Simulation summary

Calculations on CaLa (P4/mmm) with PET-OMat-S (machine-learned potential) (remark: doubtful: the cell and its end members may not have kept one structure) yield a ΔE_mix vs. Fm3̄m Ca and Fm3̄m La of 115.8 meV/atom.